DFT results

formula	symmetry	system	functional	surface energy σ [J/m2]
MgBaH3F	Pnma, No. 62	(210) surface plane	r2SCAN	0.16
NiIrO4	Cmmm	(010) surface	r2SCAN	0.77
Sc3GeN2	P6_3/mmc, No. 194	(10-11) surface plane	r2SCAN	1.62
TaHfLuN4	Cmc2_1, No. 36	(131) surface plane	r2SCAN	1.80
HfCuCsS3	Cmcm, No. 63	(110) surface plane	r2SCAN	0.50
Ga8CuAg15B8O32	C2, No. 5	(011) surface plane	r2SCAN	0.55
FeB-type LaSi	Pnma	(211) surface	r2SCAN+rVV10	1.10
BiKO2	C2/c, No. 15	(010) surface plane	r2SCAN	0.20
Mg3Ge2Se2	R-3m, No. 166	(01-18) surface plane	r2SCAN+rVV10	0.64
CoVB3	Cmcm, No. 63	(131) surface plane, no spin	r2SCAN	2.46
SnAlAgS4	I-4, No. 82	(112) surface plane, another cut	r2SCAN	0.59
ThCo	P63/mmc	(10-10) surface, no spin	r2SCAN+rVV10	1.55
Co2ZrScSi2	P2_1/m, No. 11	(20-1) surface plane	r2SCAN	2.10
SnZnLa6N2	Fm-3m, No. 225	(100) surface plane	r2SCAN	0.82
CdNa2Se2	Ibam, No. 72	(010) surface plane	r2SCAN+rVV10	0.36
Ni11Zr36N12I	Pmm2, No. 25	(011) surface plane, no spin	r2SCAN	1.87